Task: estimate the HSE06 on r2SCAN geometries result for ZnSe (F-43m) with Al on 6.25% of the Zn sites (1.4×10²¹ cm⁻³) (periodic array of neutral dopants, at the undoped r2SCAN lattice, no spin-orbit coupling) (remark: not checked against measurements).
Answer: energy shift of the top of the valence band on doping, with the cores of the host atoms lined up -0.127 eV, VBM spectral weight 96 %, VBM weight on Al 0.3 %, doping-induced conduction band edge shift (aligned at the host cores) -0.210 eV, CBM spectral weight 99 % and Al contribution to the conduction band minimum 3.5 %

Q: What does LAK on r2SCAN geometries give for AlN (hexagonal, P63mc) with 2.78% In occupancy on the Al site (1.3×10²¹ cm⁻³) (neutral dopants arranged periodically, fixed undoped r2SCAN cell, without spin-orbit interaction) (remark: not checked against measurements)?
A: The energy shift of the top of the valence band on doping, with the cores of the host atoms lined up is 0.018 eV, the VBM spectral weight is 92 %, the VBM weight on In is 2.3 %, the doping-induced conduction band edge shift (aligned at the host cores) is -0.238 eV, the CBM spectral weight is 92 % and the In contribution to the conduction band minimum is 12 %.

Q: What does TASK on r2SCAN geometries give for BP:Si (F-43m, N_Si = 6.7×10²⁰ cm⁻³, 1.56% of B sites) (neutral dopants arranged periodically, fixed undoped r2SCAN cell, without spin-orbit interaction) (remark: not checked against measurements)?
A: The energy shift of the top of the valence band on doping, with the cores of the host atoms lined up is -0.025 eV, the VBM spectral weight is 100 %, the VBM weight on Si is 0.5 %, the doping-induced conduction band edge shift (aligned at the host cores) is -0.074 eV, the CBM spectral weight is 98 % and the Si contribution to the conduction band minimum is 1.9 %.

Task: estimate the TASK on r2SCAN geometries result for Fd-3m diamond doped to a level of 2.8×10²¹/cm³ by replacing 1.56% of its C with Sn (neutral dopants arranged periodically, fixed undoped r2SCAN cell, without spin-orbit interaction) (remark: not checked against measurements).
Answer: energy shift of the top of the valence band on doping, with the cores of the host atoms lined up 0.524 eV, VBM spectral weight 69 %, VBM weight on Sn 13 %, doping-induced conduction band edge shift (aligned at the host cores) -0.020 eV, CBM spectral weight 91 % and Sn contribution to the conduction band minimum 3.8 %

Q: What does TASK on r2SCAN geometries give for InSb:N (F-43m, N_N = 2.3×10²⁰ cm⁻³, 1.56% of Sb sites) (non-SOC calculation, ordered array of charge-neutral dopants, undoped r2SCAN+rVV10 cell parameters) (remark: not checked against measurements)?
A: The energy shift of the top of the valence band on doping, with the cores of the host atoms lined up is -0.020 eV, the VBM spectral weight is 96 %, the VBM weight on N is 0.4 %, the doping-induced conduction band edge shift (aligned at the host cores) is -0.423 eV, the CBM spectral weight is 59 % and the N contribution to the conduction band minimum is 3.7 %.

Q: What does LAK on r2SCAN geometries give for InAlP₂:C (space group P-4m2) with C substituting 3.12% of P, [C_P] = 6.8×10²⁰ cm⁻³ (ordered alloy, periodically repeated neutral dopants, lattice constants fixed at the undoped r2SCAN values, no SOC) (remark: not checked against measurements)?
A: The energy shift of the top of the valence band on doping, with the cores of the host atoms lined up is 0.063 eV, the VBM spectral weight is 99 %, the VBM weight on C is 2.9 %, the doping-induced conduction band edge shift (aligned at the host cores) is 0.053 eV, the CBM spectral weight is 99 % and the C contribution to the conduction band minimum is 1.0 %.

Q: What does HSE06 on r2SCAN geometries give for GaSb (F-43m) at 6.25% Ge occupancy of the Ga site (1.1×10²¹ Ge atoms per cm³) (non-SOC calculation, ordered array of charge-neutral dopants, undoped r2SCAN+rVV10 cell parameters) (remark: not checked against measurements)?
A: The energy shift of the top of the valence band on doping, with the cores of the host atoms lined up is -0.057 eV, the VBM spectral weight is 99 %, the VBM weight on Ge is 1.2 %, the doping-induced conduction band edge shift (aligned at the host cores) is -0.324 eV, the CBM spectral weight is 77 % and the Ge contribution to the conduction band minimum is 9.5 %.

Task: estimate the TASK on r2SCAN geometries result for substitutionally Mo-doped MgZnO₂ (Pmc21, 12.5% of Mg sites, 2.6×10²¹ cm⁻³) (ordered alloy, periodic array of neutral dopants, at the undoped r2SCAN lattice, site symmetry 1, no spin-orbit coupling) (remark: not checked against measurements; the host is distorted throughout the cell; another form is close in energy, and other methods may prefer it).
Answer: energy shift of the top of the valence band on doping, with the cores of the host atoms lined up -0.082 eV, VBM spectral weight 72 %, VBM weight on Mo 0.5 % and minority-minus-majority spin splitting of the valence band maximum (VBM) 0.019 eV

Q: What does DFT-r2SCAN give for AlP (F-43m) with Zn on 6.25% of the Al sites (1.5×10²¹ cm⁻³) (periodic array of neutral dopants, at the undoped r2SCAN lattice, no spin-orbit coupling) (remark: not checked against measurements)?
A: The energy shift of the top of the valence band on doping, with the cores of the host atoms lined up is 0.190 eV, the VBM spectral weight is 89 %, the VBM weight on Zn is 5.3 %, the doping-induced conduction band edge shift (aligned at the host cores) is 0.133 eV, the CBM spectral weight is 98 % and the Zn contribution to the conduction band minimum is 2.7 %.

Q: What does r2SCAN on r2SCAN+rVV10 geometries give for 2H-MoS₂ (P63/mmc) with a substitutional N_S density of 7.7×10²⁰ cm⁻³ (2.08% of the S sublattice) (layered crystal in bulk form, neutral dopant superlattice, r2SCAN+rVV10 cell parameters of the undoped host, SOC excluded) (remark: not checked against measurements)?
A: The energy shift of the top of the valence band on doping, with the cores of the host atoms lined up is 0.162 eV, the VBM spectral weight is 80 %, the VBM weight on N is 5.1 %, the doping-induced conduction band edge shift (aligned at the host cores) is 0.059 eV, the CBM spectral weight is 94 % and the N contribution to the conduction band minimum is 0.3 %.

Q: What does LAK on r2SCAN geometries give for cubic SrTiO₃ (Pm-3m) with a 3.7% Zr fraction on the Ti sublattice (6.2×10²⁰ cm⁻³) (neutral dopants arranged periodically, fixed undoped r2SCAN cell, without spin-orbit interaction) (remark: not checked against measurements; forms that distort the whole host were lower)?
A: The energy shift of the top of the valence band on doping, with the cores of the host atoms lined up is -0.017 eV, the VBM spectral weight is 100 %, the VBM weight on Zr is 0.0 %, the doping-induced conduction band edge shift (aligned at the host cores) is 0.020 eV, the CBM spectral weight is 89 % and the Zr contribution to the conduction band minimum is 0.3 %.

Q: What does LAK on r2SCAN geometries give for Sn-doped rutile GeO₂ (P42/mnm) with 6.25% of the Ge sites substituted (2.2×10²¹ cm⁻³) (neutral dopants arranged periodically, fixed undoped r2SCAN cell, without spin-orbit interaction) (remark: not checked against measurements)?
A: The energy shift of the top of the valence band on doping, with the cores of the host atoms lined up is -0.025 eV, the VBM spectral weight is 99 %, the VBM weight on Sn is 0.0 %, the doping-induced conduction band edge shift (aligned at the host cores) is 0.130 eV, the CBM spectral weight is 98 % and the Sn contribution to the conduction band minimum is 3.1 %.

Q: What does LAK on r2SCAN+rVV10 geometries give for 2H-MoTe₂ (P63/mmc) with a substitutional Ta_Mo density of 5.4×10²⁰ cm⁻³ (4.17% of the Mo sublattice) (layered crystal in bulk form, neutral dopant superlattice, r2SCAN+rVV10 cell parameters of the undoped host, SOC excluded) (remark: not checked against measurements)?
A: The energy shift of the top of the valence band on doping, with the cores of the host atoms lined up is 0.045 eV, the VBM spectral weight is 96 %, the VBM weight on Ta is 2.5 %, the doping-induced conduction band edge shift (aligned at the host cores) is 0.026 eV, the CBM spectral weight is 97 % and the Ta contribution to the conduction band minimum is 0.7 %.

Q: What does DFT-r2SCAN give for InAs:N (F-43m, N_N = 5.6×10²⁰ cm⁻³, 3.12% of As sites) (non-SOC calculation, ordered array of charge-neutral dopants, undoped r2SCAN+rVV10 cell parameters) (remark: not checked against measurements; the doped cell's gap is inverted; the doped cell is a semimetal)?
A: The energy shift of the top of the valence band on doping, with the cores of the host atoms lined up is -0.029 eV, the VBM spectral weight is 95 %, the VBM weight on N is 1.4 %, the doping-induced conduction band edge shift (aligned at the host cores) is -0.304 eV, the CBM spectral weight is 84 % and the N contribution to the conduction band minimum is 2.7 %.

Task: estimate the HSE06 on r2SCAN geometries result for InGaZnO4 (R3m) with Sb on 25% of the Ga sites (3.1×10²¹ cm⁻³) (crystal with Ga and Zn in separate layers, periodic array of neutral dopants, at the undoped r2SCAN lattice, site symmetry m, no spin-orbit coupling) (remark: not checked against measurements).
Answer: energy shift of the top of the valence band on doping, with the cores of the host atoms lined up -0.041 eV, VBM spectral weight 80 %, VBM weight on Sb 0.6 %, doping-induced conduction band edge shift (aligned at the host cores) 0.884 eV, CBM spectral weight 67 % and Sb contribution to the conduction band minimum 8.9 %

Q: What does LAK on r2SCAN geometries give for GaAlAs2 (P-4m2) with Mg on 3.12% of the Al sites (3.4×10²⁰ cm⁻³) (ordered alloy, periodic array of neutral dopants, at the undoped r2SCAN lattice, no spin-orbit coupling) (remark: not checked against measurements)?
A: The energy shift of the top of the valence band on doping, with the cores of the host atoms lined up is 0.053 eV, the VBM spectral weight is 94 %, the VBM weight on Mg is 0.5 %, the doping-induced conduction band edge shift (aligned at the host cores) is 0.020 eV, the CBM spectral weight is 99 % and the Mg contribution to the conduction band minimum is 0.0 %.

Q: What does TASK on r2SCAN geometries give for GaAs (F-43m) at 6.25% Sn occupancy of the As site (1.4×10²¹ Sn atoms per cm³) (neutral dopants arranged periodically, fixed undoped r2SCAN cell, without spin-orbit interaction) (remark: not checked against measurements)?
A: The energy shift of the top of the valence band on doping, with the cores of the host atoms lined up is 0.397 eV, the VBM spectral weight is 80 %, the VBM weight on Sn is 16 %, the doping-induced conduction band edge shift (aligned at the host cores) is 0.178 eV, the CBM spectral weight is 90 % and the Sn contribution to the conduction band minimum is 1.1 %.

Task: estimate the LAK on r2SCAN geometries result for GaSb (F-43m) with C on 3.12% of the Sb sites (5.5×10²⁰ cm⁻³) (periodic array of neutral dopants, at the undoped r2SCAN+rVV10 lattice, no spin-orbit coupling) (remark: not checked against measurements).
Answer: energy shift of the top of the valence band on doping, with the cores of the host atoms lined up 0.014 eV, VBM spectral weight 96 % and VBM weight on C 1.1 %

Q: What does LAK on r2SCAN geometries give for ZnO (hexagonal, P63mc) with 6.25% Ti occupancy on the Zn site (2.6×10²¹ cm⁻³) (supercell with periodic neutral dopants, lattice constants from r2SCAN for the undoped host, m site, no spin-orbit) (remark: not checked against measurements; another form is close in energy, and other methods may prefer it)?
A: The energy shift of the top of the valence band on doping, with the cores of the host atoms lined up is -0.022 eV, the VBM spectral weight is 74 %, the VBM weight on Ti is 0.2 %, the minority-minus-majority spin splitting of the valence band maximum (VBM) is 0.002 eV, the doping-induced conduction band edge shift (aligned at the host cores) is 0.024 eV and the CBM spectral weight is 96 %.

Q: What does HSE06 on r2SCAN geometries give for InGaZnO4 (R3m) with Y on 11.1% of the Ga sites (1.4×10²¹ cm⁻³) (crystal with Ga and Zn in separate layers, periodic array of neutral dopants, at the undoped r2SCAN lattice, no spin-orbit coupling) (remark: not checked against measurements)?
A: The energy shift of the top of the valence band on doping, with the cores of the host atoms lined up is 0.022 eV, the VBM spectral weight is 97 %, the VBM weight on Y is 0.3 %, the doping-induced conduction band edge shift (aligned at the host cores) is 0.126 eV, the CBM spectral weight is 94 % and the Y contribution to the conduction band minimum is 1.3 %.

Q: What does HSE06 on r2SCAN geometries give for Mg-doped Ge (Fd-3m, 6.8×10²⁰ cm⁻³, 1.56 at.% substitutional Mg) (periodic charge-neutral doping, pristine r2SCAN lattice constants, SOC not included, using the L-valley conduction band edge) (remark: not checked against measurements)?
A: The energy shift of the top of the valence band on doping, with the cores of the host atoms lined up is 0.256 eV, the VBM spectral weight is 84 %, the VBM weight on Mg is 1.5 %, the doping-induced conduction band edge shift (aligned at the host cores) is 0.071 eV, the CBM spectral weight is 91 % and the Mg contribution to the conduction band minimum is 0.1 %.

Q: What does LAK on r2SCAN geometries give for AlSb (F-43m) at 6.25% Be occupancy of the Al site (1.1×10²¹ Be atoms per cm³) (non-SOC calculation, ordered array of charge-neutral dopants, undoped r2SCAN+rVV10 cell parameters) (remark: not checked against measurements)?
A: The energy shift of the top of the valence band on doping, with the cores of the host atoms lined up is 0.134 eV, the VBM spectral weight is 99 %, the VBM weight on Be is 1.3 %, the doping-induced conduction band edge shift (aligned at the host cores) is 0.100 eV, the CBM spectral weight is 99 % and the Be contribution to the conduction band minimum is 1.2 %.

Task: estimate the LAK on r2SCAN geometries result for β-phase Ga₂O₃ (C2/m) doped on Ga sites to Pb/(Pb + Ga) = 1.67 at.% (6.3×10²⁰ Pb atoms/cm³) (uncharged dopants in a regular array, each next to 6 oxygen atoms, r2SCAN lattice as before doping, mirror-only site symmetry, SOC ignored) (remark: not checked against measurements; another form is close in energy, and other methods may prefer it).
Answer: energy shift of the top of the valence band on doping, with the cores of the host atoms lined up -0.006 eV, VBM spectral weight 97 %, VBM weight on Pb 0.1 % and minority-minus-majority spin splitting of the valence band maximum (VBM) 0.013 eV

Task: estimate the TASK on r2SCAN geometries result for cubic ZnS (F-43m) with a 1.56% In fraction on the Zn sublattice (4.0×10²⁰ cm⁻³) (neutral dopants arranged periodically, fixed undoped r2SCAN cell, without spin-orbit interaction) (remark: not checked against measurements).
Answer: energy shift of the top of the valence band on doping, with the cores of the host atoms lined up 0.004 eV, VBM spectral weight 99 %, VBM weight on In 0.2 %, minority-minus-majority spin splitting of the valence band maximum (VBM) 0.009 eV, doping-induced conduction band edge shift (aligned at the host cores) -0.085 eV and CBM spectral weight 51 %

Task: estimate the TASK on r2SCAN geometries result for GaAs (space group F-43m) doped with 6.9×10²⁰ cm⁻³ Tl occupying 3.12% of the Ga sublattice (periodic neutral impurities, r2SCAN lattice of the undoped host, spin-orbit coupling neglected) (remark: not checked against measurements).
Answer: energy shift of the top of the valence band on doping, with the cores of the host atoms lined up 0.038 eV, VBM spectral weight 98 %, VBM weight on Tl 1.6 %, doping-induced conduction band edge shift (aligned at the host cores) -0.027 eV, CBM spectral weight 99 % and Tl contribution to the conduction band minimum 3.5 %

Q: What does LAK on r2SCAN geometries give for InSb:P (F-43m, N_P = 4.5×10²⁰ cm⁻³, 3.12% of Sb sites) (non-SOC calculation, ordered array of charge-neutral dopants, undoped r2SCAN+rVV10 cell parameters) (remark: not checked against measurements)?
A: The energy shift of the top of the valence band on doping, with the cores of the host atoms lined up is -0.024 eV, the VBM spectral weight is 98 %, the VBM weight on P is 1.1 %, the doping-induced conduction band edge shift (aligned at the host cores) is -0.089 eV, the CBM spectral weight is 95 % and the P contribution to the conduction band minimum is 2.1 %.

Q: What does DFT-r2SCAN give for GaP (F-43m) with Sn on 1.56% of the Ga sites (3.9×10²⁰ cm⁻³) (periodic array of neutral dopants, at the undoped r2SCAN lattice, no spin-orbit coupling) (remark: not checked against measurements)?
A: The energy shift of the top of the valence band on doping, with the cores of the host atoms lined up is -0.018 eV, the VBM spectral weight is 100 %, the VBM weight on Sn is 0.3 %, the doping-induced conduction band edge shift (aligned at the host cores) is -0.046 eV, the CBM spectral weight is 97 % and the Sn contribution to the conduction band minimum is 4.4 %.

Q: What does r2SCAN on r2SCAN+rVV10 geometries give for 2H-MoSe₂ (P63/mmc) with a substitutional Br_Se density of 6.7×10²⁰ cm⁻³ (2.08% of the Se sublattice) (layered crystal in bulk form, neutral dopant superlattice, r2SCAN+rVV10 cell parameters of the undoped host, SOC excluded) (remark: not checked against measurements)?
A: The energy shift of the top of the valence band on doping, with the cores of the host atoms lined up is -0.023 eV, the VBM spectral weight is 99 %, the VBM weight on Br is 0.1 %, the doping-induced conduction band edge shift (aligned at the host cores) is -0.066 eV, the CBM spectral weight is 90 % and the Br contribution to the conduction band minimum is 1.8 %.

Q: What does DFT-r2SCAN give for Pmc2₁ MgZnO₂ with an Sn-for-Mg substitution level of 3.12% (6.6×10²⁰ cm⁻³) (ordered alloy, periodically repeated neutral dopants, lattice constants fixed at the undoped r2SCAN values, no SOC) (remark: not checked against measurements)?
A: The energy shift of the top of the valence band on doping, with the cores of the host atoms lined up is -0.006 eV, the VBM spectral weight is 95 % and the VBM weight on Sn is 0.0 %.

Task: estimate the TASK on r2SCAN geometries result for the P-4m2 phase of GaAlAs₂ with selenium substituted for 1.56% of its arsenic atoms (3.4×10²⁰ dopants per cm³) (ordered alloy, periodically repeated neutral dopants, lattice constants fixed at the undoped r2SCAN values, no SOC) (remark: not checked against measurements).
Answer: energy shift of the top of the valence band on doping, with the cores of the host atoms lined up -0.028 eV, VBM spectral weight 98 %, VBM weight on Se 0.5 %, doping-induced conduction band edge shift (aligned at the host cores) -0.046 eV, CBM spectral weight 97 % and Se contribution to the conduction band minimum 1.6 %

Q: What does TASK on r2SCAN geometries give for Sb-doped InGaZnO₄ (R3m, 11.1% of Zn sites substituted, 1.4×10²¹ cm⁻³) (Ga and Zn ordered into separate layers, periodic C1h impurity centers in the neutral charge state, lattice vectors from r2SCAN before doping, SOC off) (remark: not checked against measurements; another form is close in energy, and other methods may prefer it)?
A: The energy shift of the top of the valence band on doping, with the cores of the host atoms lined up is -0.165 eV, the VBM spectral weight is 78 %, the VBM weight on Sb is 0.3 %, the doping-induced conduction band edge shift (aligned at the host cores) is 0.349 eV, the CBM spectral weight is 70 % and the Sb contribution to the conduction band minimum is 8.6 %.

Task: estimate the DFT-r2SCAN result for AlAs (F-43m) at 6.25% Si occupancy of the As site (1.4×10²¹ Si atoms per cm³) (neutral dopants arranged periodically, fixed undoped r2SCAN cell, without spin-orbit interaction) (remark: not checked against measurements).
Answer: energy shift of the top of the valence band on doping, with the cores of the host atoms lined up 0.247 eV, VBM spectral weight 85 %, VBM weight on Si 12 %, doping-induced conduction band edge shift (aligned at the host cores) 0.069 eV, CBM spectral weight 99 % and Si contribution to the conduction band minimum 2.0 %